Calculated properties

compound, system, theory, remark, result
"Zn-Ti co-doped h-BN-like GaN (16.7% Zn, 16.7% Ti of cation sites), constrained to be planar", "clamped to the wurtzite phase's (0001) plane at -2% biaxial strain, one quasi-random Ga32Zn8Ti8N48 cell", r2SCAN+rVV10, -, average AIM (Bader) charge of Ga 1.68 e; average AIM (Bader) charge of Zn 1.11 e; average AIM (Bader) charge of Ti 2.04 e; average AIM (Bader) charge of N -1.64 e
a bilayer of ZrSSe (Se-Zr-S from the bottom) on HfSe2 in AbC AcB stacking, "sites lettered from the bottom, anions in capitals, strained to a common lattice", r2SCAN+rVV10, not checked against measurements, VB edge position at Γ relative to E_vac on the upper side -5.781 eV; VBM weight on layer 1 from the bottom 99 %; VBM weight on layer 2 from the bottom 1 %; conduction band edge at M with respect to the vacuum level above the slab -5.125 eV; layer 1 contribution to the CBM (layers counted from the bottom) 0.00 %; layer 2 contribution to the CBM (layers counted from the bottom) 100 %